- AlAs (F-43m) with O replacing 1.56% of the As atoms (3.4×10²⁰ cm⁻³), neutral dopants in a periodic supercell, lattice constants fixed at the undoped r2SCAN values, 3m site symmetry, without SOC: TASK on r²SCAN geometries (remark: not checked against measurements; other states lie between the host-like edges) calculated bandgap shift upon doping, measured between the host-like band edges 0.045 eV
- Sb_Ti-doped TiO2 anatase (I41/amd) at 1.56% Ti-site occupancy (4.6×10^20 cm^-3), regularly spaced neutral dopants, constrained to the pristine r2SCAN cell, no SO coupling: LAK on r²SCAN geometries (remark: the same calculation in HSE06 missed its lab check) calculated bandgap shift upon doping, measured between the host-like band edges 0.055 eV
- F_O-doped rutile-type GeO2 (P42/mnm) at 1.04% O-site occupancy (7.5×10^20 cm^-3), regularly spaced neutral dopants, constrained to the pristine r2SCAN cell, no SO coupling: LAK on r²SCAN geometries (remark: the same calculation in HSE06 missed its lab check) calculated bandgap shift upon doping, measured between the host-like band edges -0.044 eV
- GaP (F-43m) with Sc replacing 3.12% of the Ga atoms (7.7×10²⁰ cm⁻³), regularly spaced neutral dopants, constrained to the pristine r2SCAN cell, no SO coupling: DFT-r2SCAN (remark: the same calculation in HSE06 missed its lab check) calculated bandgap shift upon doping, measured between the host-like band edges -0.062 eV
- Si (Fd-3m) with O on 1.56% of the Si sites (7.7×10²⁰ cm⁻³), periodic array of neutral dopants, at the undoped r2SCAN lattice, site symmetry mm2, no spin-orbit coupling: TASK on r²SCAN geometries (remark: not checked against measurements; other states lie between the host-like edges) calculated bandgap shift upon doping, measured between the host-like band edges 0.114 eV
- CdTe (F-43m) with P replacing 1.56% of the Te atoms (2.3×10²⁰ cm⁻³), ordered neutral dopants, r2SCAN+rVV10 lattice parameters of the pristine host, spin-orbit coupling neglected: DFT-r2SCAN (remark: the same calculation in HSE06 missed its lab check) calculated bandgap shift upon doping, measured between the host-like band edges -0.022 eV
- InSb (F-43m) with Y replacing 3.12% of the In atoms (4.5×10²⁰ cm⁻³), ordered neutral dopants, r2SCAN+rVV10 lattice parameters of the pristine host, spin-orbit coupling neglected: LAK on r²SCAN geometries (remark: the same calculation in HSE06 missed its lab check) calculated bandgap shift upon doping, measured between the host-like band edges 0.139 eV
- heavily tellurium-doped AlP (F-43m, 1.5×10²¹ dopant atoms/cm³ on 6.25% of the phosphorus sites), regularly spaced neutral dopants, constrained to the pristine r2SCAN cell, no SO coupling: TASK on r²SCAN geometries (remark: the same calculation in HSE06 missed its lab check) calculated bandgap shift upon doping, measured between the host-like band edges -0.092 eV
- InSb (F-43m) with Te replacing 1.56% of the Sb atoms (2.3×10²⁰ cm⁻³), ordered neutral dopants, r2SCAN+rVV10 lattice parameters of the pristine host, spin-orbit coupling neglected: LAK on r²SCAN geometries (remark: the same calculation in HSE06 missed its lab check) calculated bandgap shift upon doping, measured between the host-like band edges -0.011 eV
- heavily tin-doped BAs (F-43m, 2.3×10²¹ dopant atoms/cm³ on 6.25% of the boron sites), regularly spaced neutral dopants, constrained to the pristine r2SCAN cell, no SO coupling: DFT-r2SCAN (remark: the same calculation in HSE06 missed its lab check) calculated bandgap shift upon doping, measured between the host-like band edges -0.215 eV
- 4H-SiC (P63mc) doped with 7.6×10²⁰ cm⁻³ Se (1.56% of the C sublattice), supercell with periodic neutral dopants, hexagonal site, 4 nearest-neighbour Si, lattice vectors of the undoped host (r2SCAN), site symmetry m, scalar-relativistic (no SOC): TASK on r²SCAN geometries (remark: not checked against measurements; another form is close in energy, and other methods may prefer it; other states lie between the host-like edges) calculated bandgap shift upon doping, measured between the host-like band edges -0.020 eV
- InGaZnO4 (R3m) with Sc on 11.1% of the Zn sites (1.4×10²¹ cm⁻³), crystal with Ga and Zn in separate layers, periodic array of neutral dopants, at the undoped r2SCAN lattice, no spin-orbit coupling: TASK on r²SCAN geometries (remark: the same calculation in HSE06 missed its lab check) calculated bandgap shift upon doping, measured between the host-like band edges 0.154 eV
- GaAs (F-43m) with B replacing 1.56% of the Ga atoms (3.4×10²⁰ cm⁻³), regularly spaced neutral dopants, constrained to the pristine r2SCAN cell, no SO coupling: DFT-r2SCAN (remark: the same calculation in HSE06 missed its lab check) calculated bandgap shift upon doping, measured between the host-like band edges -0.055 eV
- GaP (F-43m) with Mg replacing 1.56% of the Ga atoms (3.9×10²⁰ cm⁻³), regularly spaced neutral dopants, constrained to the pristine r2SCAN cell, no SO coupling: LAK on r²SCAN geometries (remark: the same calculation in HSE06 missed its lab check) calculated bandgap shift upon doping, measured between the host-like band edges -0.017 eV
- heavily magnesium-doped GaSb (F-43m, 1.1×10²¹ dopant atoms/cm³ on 6.25% of the gallium sites), ordered neutral dopants, r2SCAN+rVV10 lattice parameters of the pristine host, spin-orbit coupling neglected: HSE06 on r²SCAN geometries (remark: this method missed its lab check) calculated bandgap shift upon doping, measured between the host-like band edges 0.048 eV